Calculated properties

Task: estimate the rev-vdW-DF2//r2SCAN+rVV10 result for an inhibitor layer of acetone (bound by acetone → C3H5O* + ½ H2) on clean Cu(111) (supercell area of 1.48 nm²) (remark: r2SCAN+rVV10 missed its lab check on layers' densities and losses; the full layer is unfavourable at 200 °C and 100 Pa).
Answer: reaction energy per added molecule (from 4 to 4.7 per nm²) 0.15 eV and reaction energy per added molecule (from 4.7 to 5.4 per nm²) 0.94 eV

Task: estimate the rev-vdW-DF2 result for an ordered monolayer of the alcohol C8H18O (R-OH → RO* + ½ H2, R = octyl) on clean Ru(0001) (remark: not checked against measurements; a small difference, which magnifies errors).
Answer: reaction energy per added molecule (on going from 3.97 to 4.54 per nm², negative if favourable) -1.7 eV and reaction energy per added molecule (on going from 4.54 to 5.29 per nm², negative if favourable) -1.0 eV